* monoclinic HfO₂(1̄11) with hydroxyl coverages of 2.3 OH/nm² (terminal) and 2.3 OH/nm² (bridging), reaction O-Hf(OtBu)3* + H2O → O-Hf(OH)(OtBu)2* + tBuOH (co-reactant's ligand exchange; following O-H* + Hf(OtBu)4 → O-Hf(OtBu)3* + tBuOH; the grafted Hf is bonded to two O of the surface), in-plane supercell area 1.31 nm²: r²SCAN+rVV10 zero-point vibrational contribution to ΔE_ads in the pre-reaction state 0.12 eV, change in zero-point energy from the separated reactants to the separated products 0.11 eV